Compound  Space group  Case  expt.  Theory  Remark  Computed band gap [eV]
Rb₂HfFBr₅  #107  -  -  DD-RSH-CAM  -  6.17
ordered Mg₀.₂Cd₀.₈Se  #160  -  -  HISS  -  2.15
Al₄N₃P  #6  -  -  TASK  -  1.83
YHfP₂  #12  -  -  r²SCAN  -  0.00
Mo2IrCu  Fmmm  -  -  HISS  -  0.00
Cs2P2SO5  Imm2  -  -  HSE  -  5.57
Se₅S₃  #1  under 6 GPa  -  r2SCAN+D3(BJ)  -  1.02
Hf₃ZrCN₃  #123  -  -  HSE  -  0.00
MnTe  #36  ε_[100] = +0.8%, uniaxial  unstrained MnTe (P63/mmc): band gap = 1.3 eV (approximate)  LDA  -  1.23
Au3PSe4  Pmn21  -  -  HSEsol  -  0.93
Ir₂Au  #139  using the Ir₂Pt cell parameters  -  WC  -  0.00
K₂LaTlI₆  #146  -  -  HSE  -  3.97
TaIr₂Cu  #139  -  -  HSE  -  0.00
TeSe₂  #5  ε_[010] = -3%, uniaxial  -  r2SCAN+D3(BJ)  -  0.78
TiCo₂Ge  #225  (110) biaxial strain, ε = +2%  -  GGA-PBEsol  -  0.00
WC-type MoC  -  (10-10) biaxial strain, ε = +3%  unstrained MoC (NaCl type, Fm-3m): band gap = 0 eV (a metal, no gap)  HSE  -  0.00
D022 TaPt₃  #139  -  -  HSE  -  0.00
Pd₉AlSn₂  #164  -  -  TM  -  0.00
IrPdCuGa  F-43m  at 5 GPa  -  HSE12s  -  0.00
Rb4RuO4  C2/m  +3.38% shear strain between [100] and [010]  -  TPSSh  -  1.40
TiPtSi  #186  -  -  HISS  -  0.00
Ta2VN3  P-62c  -  -  HISS+SOC  -  0.00
Sc₂HfIn₃  #123  -  -  HSE  -  0.00
TiRhP  #189  -  -  r²SCAN  -  0.00
In2S  P-3m1  -  -  WC+SOC  -  0.00
ordered InSe₀.₅S₀.₅  #8  -  -  HSE06+D3(BJ)  -  1.86
AlB₃P₂Sb₂  #35  -  -  HSE  doubtful  0.35
Ti4RhPd  P4/mmm  -3% biaxial strain in the (001) plane  -  r²SCAN  -  0.00
MgCu₂SiS₂Se₂  #42  -  -  RS-DDH  -  2.45
β-NaS  P63/mmc  -  -  LDA  -  1.11
MgYScAl  #216  -  -  HSE  -  0.00
SrRuNi  #74  -  -  vdW-DF3-opt1  -  0.00